Calculated properties

polar o-HfO2 with 12.5% of the cations replaced by Ho and 3.12% of the O sites left vacant as compensation, stress-free, one quasi-random Hf28Ho4O62 cell, uniform polarization reversal with the polar and spacer layers swapping roles by r2SCAN+rVV10 (remark: not checked against measurements) → transition-state energy for polarization switching, relative to the initial polar state 50.3 meV per formula unit, energy of the switched state referenced to the as-built state, dopants staying on the same sites 41.1 meV per formula unit, spontaneous polarization Ps (half the switched charge along c) 43.5 μC/cm2
bare Mo(110), reacted SiH3 (split into SiH (on Mo) and 2 × H (on Mo)), coverage 0.89 per nm² by r2SCAN on r2SCAN+rVV10 geometries (remark: other products may be lower) → work function with the adsorbate present 4.69 eV
single H atom inserted into amorphous W4N, in one cell, at the highest saddle of the easiest endless path, with nearby atoms W 1.76, W 1.77, W 1.79 Å away, without zero-point energy by RPBE on rescaled r2SCAN geometries (remark: not checked against measurements; for H in metallic glasses such barriers are mostly above the measured ones; a learned potential made the glass) → activation energy for permeation per atom relative to H2 gas 0.93 eV, diffusivity activation energy (Ea) 0.99 eV
hydroxylated wurtzite ZnO(10-10), with 3.0 terminal OH, 3.0 bridging OH and 3.0 H2O per nm², surface O atom (bonded to 3 Zn, and to Zr of the adsorbate; 1.4 Å below the adsorbate-free surface's top heavy atom) beside the adsorbed product of the step O-H* + ZrCl4 → O-ZrCl3* + HCl, coverage 0.75 per nm² by r2SCAN ΔSCF on r2SCAN+rVV10 geometries (remark: its lab check passed, but had no case like this; the product may have lower forms) → binding energy Eb of the oxygen 1s level with respect to the vacuum level of the surface without adsorbates (calibrated to one measured line) 535.27 eV, O 1s binding energy shift relative to the substrate peak 0.31 eV, initial-state contribution to the O 1s core-level shift relative to the substrate peak 0.29 eV, final-state (screening) contribution to the O 1s binding energy shift from the substrate line 0.02 eV
monoclinic hafnium oxide, point defect As(O), on the 4e site with 3 Hf + 1 O neighbours at a mean 2.19 Å, in the growth that favours it most, with chemical potentials relative to the elements of -0.22 eV for As and -4.67 eV for O by r2SCAN with HSE06 band edges (remark: an unsure finite-size correction; not checked against measurements) → defect formation energy at the valence band maximum (q = +7) -9.23 eV, defect formation energy at the valence band maximum (q = +6) -7.77 eV
amorphous InZnO_x (In/Zn = 5/1), O atom (bonded to 3 In; 3.32 Å from the defect) at interstitial H (charge -1; as H on metal; nearest metals In at 1.9 Å, In at 2.0 Å, Zn at 2.7 Å, In at 3.2 Å and In at 3.4 Å) by HSE06 on r2SCAN geometries (remark: such values missed their lab check; a learned potential made the glass; usually not the lowest form at this charge) → ¹⁷O QCC (C_Q) 6.11 MHz
oxygen interstitial close to the amorphous HfO2/amorphous In2O3 interface, 6.9 Å into the amorphous In2O3 from interface 1, bonded to 2 O at charge +2, bonded to 4 In at charge -2 by HSE06 hybrid DFT (remark: one site in one model; one charge is only metastable; the glass itself may hold the carrier; its depth differs with its charge; this method missed its lab check) → 0/-1 CTL referenced to the VBM of amorphous In2O3 2.60 eV, E_CBM(a-In2O3) − ε(0/-1) -0.57 eV, 0/-1 CTL referenced to the VBM of amorphous HfO2 2.79 eV, E_CBM(a-HfO2) − ε(0/-1) 2.76 eV
Ge(111):H (1 H per top Ge), etch step (*Ge)3Ge(OH) + H2O(g) + H2O(g) → (*Ge)2Ge(OH)2 + *GeH + H2O(g) (H2O breaking the Ge-Ge back bond, with a second H2O as the proton's relay), 1.25 nm² cell by transition-state theory on HSE06-D3(BJ)//r2SCAN+rVV10 with a ωB97M-V cluster correction (remark: r2SCAN+rVV10 missed its lab check on barriers) → log10(k/s⁻¹) for barrier crossing from the adsorbed state at 25 °C -35.8, log10(k/s⁻¹) for barrier crossing from the adsorbed state at 250 °C -15.7, log10(k/s⁻¹) for barrier crossing from the adsorbed state at 600 °C -5.0
ordered Hf0.5Zr0.5O2 in Pc, No. 7, Ga(Hf)-Al(Zr) complex, polar orthorhombic phase, Hf and Zr in alternate (001) planes, charge -1, spin 1/2, about C1 symmetry, nucleus: O with 2 Zr at 2.01 to 2.24 Å and 1 Hf at 2.13 Å, 2.63 Å from the atom with the most spin by HSE06 hybrid DFT (remark: this charge is never the stable one) → oxygen-17 hyperfine interaction tensor eigenvalue closest to zero -2.08 MHz, intermediate-magnitude principal value of the ¹⁷O hyperfine tensor -2.34 MHz, ¹⁷O principal hyperfine coupling constant (largest in magnitude) -31.5 MHz, core spin-polarisation contribution to A_iso(¹⁷O) 8.08 MHz
Na and Y co-doped wurtzite ZnO (16.7% and 16.7% of cation sites, respectively), stress-free, one quasi-random Zn32Na8Y8O48 cell by r2SCAN+rVV10 → mean Z*⊥(Zn), perpendicular to c 2.04 e, mean Z*33 of Zn (3 ∥ c) 2.05 e, mean Z*⊥(Na), perpendicular to c 1.01 e, mean Z*33 of Na (3 ∥ c) 1.06 e, mean Z*⊥(Y), perpendicular to c 3.42 e, mean Z*33 of Y (3 ∥ c) 3.71 e
tungsten disulfide (WS2), S primary knock-on atom (PKA), 2H polytype, bonded to 3 W, 150-atom cell at 0 K, at r2SCAN+rVV10's lattice, kicked about 3° off [10-10], 65° from pointing at a bonded neighbour, on a line that passes 1.4 Å from the W atom 3.7 Å ahead, one trajectory after a recoil of 24.8 eV by r2SCAN meta-GGA (remark: not checked against measurements) → total formation energy of the relaxed residual defects 6.57 eV
2H-aluminum nitride, point defect Ru(Al), charge -1, spin 1, about C3v symmetry, nucleus: Ru with 4 N at 2.11 to 2.13 Å, part of the defect and with the most spin by HSE06 hybrid DFT (remark: the ground state is unsure) → net spin within the atom's Voronoi cell 1.470 electrons, atomic s spin population ρs (PAW sphere) 0.006 electrons, p-projected spin magnetization within the atom's PAW sphere 0.042 electrons, atomic d spin population ρd (PAW sphere) 1.248 electrons
non-crystalline In–Ga–Zn oxide with [In]:[Ga]:[Zn] = 1:2:1, O atom (bonded to 2 In, 1 Ga and 1 Zn; 2.89 Å from the defect) at an O vacancy (charge +2; the missing O was bonded to 1 In, 2 Ga and 1 Zn; nearest metals In at 2.2 Å, Ga at 2.3 Å, Ga at 2.3 Å, Zn at 2.4 Å and Ga at 3.2 Å) by HSE06 on r2SCAN geometries (remark: such values missed their lab check; a learned potential made the glass; includes a lasting rearrangement of the glass) → ¹⁷O QCC (C_Q) 3.67 MHz
interstitial H near the interface of amorphous Al2O3 on amorphous Si3N4, 2.3 Å into the amorphous Si3N4 from interface 2, bonded to 1 N at charge +1, bonded to 1 Al + 1 Si at charge -1, Fermi level at the VBM of amorphous Si3N4, against H2 molecules by HISS (remark: one site in one model; its depth differs with its charge; not checked against measurements) → defect formation energy in charge state -1 2.44 eV
an O vacancy near the interface of Al2O3 on Ga-terminated GaAs(001), 0.1 Å into the amorphous Al2O3 from interface 2, the lower cation-terminated (001) face of GaAs against Al2O3, at a site bonded to 1 Al + 2 Ga by HSE06 hybrid DFT (remark: one site in one model; one charge is only metastable; the glass itself may hold the carrier; this method missed its lab check) → -1/-2 CTL referenced to the VBM of amorphous Al2O3 4.38 eV, E_CBM(a-Al2O3) − ε(-1/-2) 1.06 eV
reconstructed OH-terminated amorphous Al2O3 after addition of HCl at 7.2 per nm², recoil ejection of HCl from the surface, kick along the outward normal to the group HCl as a whole, which has no covalent bonds to the surface and whose Cl is outermost, 1.11 nm² cell at 0 K, one trajectory after a recoil of 0.3336 eV by r2SCAN molecular dynamics (remark: may be off, as the trajectory didn't conserve energy well; a learned potential made the glass) → attractive force drawing HCl back to the surface after 40.3 fs 0.16 eV/Å, attractive force drawing HCl back to the surface after 83.8 fs 0.13 eV/Å, attractive force drawing HCl back to the surface after 134.8 fs 0.08 eV/Å, attractive force drawing HCl back to the surface after 191.8 fs 0.04 eV/Å, attractive force drawing HCl back to the surface after 254.8 fs 0.04 eV/Å
amorphous form of Ga2O3, O atom (bonded to 3 Ga at 1.89 to 2.07 Å), defect-free, quenched sample 6 by r2SCAN meta-GGA (remark: such values missed their lab check; a learned potential made the glass) → ¹⁷O QCC (C_Q) 4.46 MHz, quadrupolar asymmetry parameter ηQ 0.28
thermal-mode ALD of Ti5Si3, step 1 Ti(C6H6)2, step 2 SiH4, step 3 H2, on the Ti5Si3(0001) growth surface with both Si and Ti in the terminating layer, doses: 10 Pa for 2 s then 100 Pa for 10 s then 100 Pa for 10 s, with 5 s purges by a mean-field microkinetic model on RPBE//rev-vdW-DF2 (worse than guessing on published processes) (remark: this model missed its lab check; growth from the precursor alone may be false; the model has no sink for the precursor's carbon, so any that stays limits growth; no growth of Ti5Si3, with solid SiC favoured; that may be false, as this functional puts deposition too far uphill) → net areal density of Si atoms added per cycle at 400 °C 0.00 atoms/nm², net areal density of Ti atoms added per cycle at 400 °C 0.00 atoms/nm²
gas-phase oxidative addition Ir(C2H4)Cp + HBr → IrH(C2H4)CpBr by ωB97X-D3(BJ) → Hirshfeld charge of the iridium atom in the product 0.18 e
Br substituted for one N atom 0.8 Å below the N-terminated ε-TaN(10-11) surface, Br relaxes off the site by RPBE on rescaled rev-vdW-DF2 geometries (remark: the same calculation in rev-vdW-DF2 missed its lab check on pure metals; metastable, as the impurity lies lower away from the site) → substitutional formation energy of Br on the N site, referenced to HBr(g) − ½ H2 for Br and NH3(g) − 3/2 H2 for N -0.34 eV, impurity segregation energy, E(this site) − E(same site type 4.8 Å deep) -7.89 eV
non-crystalline In–Ga–Zn oxide with [In]:[Ga]:[Zn] = 1:4:1, In atom (bonded to 5 O and 1 H; to 6 O without the defect; 2.04 Å from the defect) at an O vacancy holding two H (charge +2; as one H on metal and a hydroxyl; the missing O was bonded to 1 In, 1 Ga and 1 Zn; nearest metals Ga at 2.0 Å, In at 2.2 Å, Zn at 2.2 Å, Ga at 3.2 Å and Ga at 3.8 Å) by r2SCAN meta-GGA (remark: such values missed their lab check, which had only other elements; a learned potential made the glass) → ¹¹⁵In quadrupolar coupling constant C_Q -291 MHz, quadrupolar asymmetry parameter ηQ 0.28
bare Rh(111) substrate, ordered monolayer of the phosphonic acid C4H11O3P (R-PO(OH)2 → RPO3H* + ½ H2, R = butyl), 4.02 molecules per nm², 1 per cell by r2SCAN+rVV10 on rev-vdW-DF2 geometries (remark: not checked against measurements) → reaction energy per molecule relative to the uncoated surface and gas-phase molecules (negative = favorable) -2.04 eV, φ (uncoated substrate) 5.25 eV
V diffusion in bulk hcp Ru by RPBE (remark: the same calculation in r2SCAN missed its lab check) → activation energy for diffusion (including any defect formation energy) 4.64 eV
amorphous WO3 network, one N2 molecule, at one cell's lowest site, centred 2.98 Å from the nearest atom of the undisturbed glass, closest contact N to O 2.84 Å by r2SCAN+rVV10 (remark: not checked against measurements; a learned potential made the glass; its cells are open ones, with large voids) → E(host + dissolved gas) − E(host) − E(free gas) -0.33 eV, ΔZPE of dissolution 0.03 eV
the gas-phase ligand exchange SiBr4 + Al(N(CH3)2)3 → SiBr3N(CH3)2 + Al(N(CH3)2)2Br by transition-state theory with Eckart tunneling on ωB97M-V//ωB97X-D3(BJ) (remark: not checked against measurements) → log10 of the ratio of reaction rate to collision rate at 100 °C in the high-pressure limit -7.6, log10 of the ratio of reaction rate to collision rate at 200 °C in the high-pressure limit -7.3, log10 of the ratio of reaction rate to collision rate at 300 °C in the high-pressure limit -7.2, log10 of the ratio of reaction rate to collision rate at 400 °C in the high-pressure limit -7.0
trimethylindium (TMI) on pristine IrO2(110), coverage 0.83 per nm², reacted: split into InCH3 (on Ir and O), CH3 (on O) and CH3 (on Ir), 2 In-C bonds opened by rev-vdW-DF2 (remark: distant slab atoms move, so it may depend on the cell's size; the thin slab distorts) → shortest In-Ir bond length between adsorbate and surface 2.62 Å
amorphous Ga-Zn oxide (Ga:Zn = 5:1), O atom (bonded to 3 Ga; 3.00 Å from the defect) at an O vacancy holding one H (charge +1; as H on metal; the missing O was bonded to 3 Ga; nearest metals Ga at 1.7 Å, Ga at 1.8 Å, Ga at 2.6 Å, Ga at 3.3 Å and Ga at 3.4 Å) by r2SCAN meta-GGA (remark: such values missed their lab check; a learned potential made the glass; includes a lasting rearrangement of the glass) → ¹⁷O QCC (C_Q) -2.49 MHz, quadrupolar asymmetry parameter ηQ 0.82
MgZn7Se8 in F-43m, Nb on Mg's site, an ordered alloy by HSE06 hybrid DFT → nearest-neighbour distance dNN of Nb (neighbour: Se), charge 0 2.54 Å, off-centre displacement of the Nb atom at charge 0 0.31 Å
amorphous SiO2 with 4.1 F per nm², etch step (*O)SiF3 + Cl(g) → *O• + SiClF3(g) (Cl• breaking the last Si-O back bond, from the Si side; once the site has reacted with 2 HF), at a site where one Si atom starts bonded to F at 1.56, F at 1.57, F at 1.57, O at 1.60 Å, 1.45 nm² cell by rev-vdW-DF2//r2SCAN+rVV10 (remark: r2SCAN+rVV10 missed its lab check on barriers; one patch of a glass that a learned potential made; one site of one small amorphous model; semilocal DFT tends to lower or remove radicals' barriers; the surface is metastable, as it has a lower form) → reaction barrier with respect to the adsorbed reactant 1.32 eV, reverse reaction barrier with the products still adsorbed 0.11 eV, effective barrier including desorption, defined as the largest rise from any state to a later state 1.64 eV
rhombohedral LaAlO3 in R-3c, Sr on La's site next to interstitial H, charge 0, C1 symmetry, local vibrational mode: the highest of 3, mainly a stretch of O-H by PBEsol at r2SCAN's lattice (remark: rough, as the stretch pulls hard on its neighbours) → wave number within the harmonic approximation 2968 cm⁻¹
aluminum (Al) in Fm-3m, No. 225, randomly distributed substitutional Rh on Al sites, 12.0 per 100 lattice sites by r2SCAN on PBEsol geometries → g(EF), electronic density of states per atom at the Fermi level 0.34 states/(eV atom)
non-crystalline In–Ga–Zn oxide with [In]:[Ga]:[Zn] = 2:1:3, O atom (bonded to 2 In and 1 Ga; 2.94 Å from the defect) at an O vacancy holding one H (charge -1; as H on metal; the missing O was bonded to 3 In and 1 Zn; nearest metals In at 2.0 Å, Zn at 2.4 Å, In at 2.4 Å, In at 2.5 Å and Zn at 2.9 Å) by HSE06 on r2SCAN geometries (remark: such values missed their lab check; a learned potential made the glass; metals trap two of the electrons, and in HSE06 such forms are almost never as stable as charge +1; includes a lasting rearrangement of the glass) → ¹⁷O QCC (C_Q) 5.51 MHz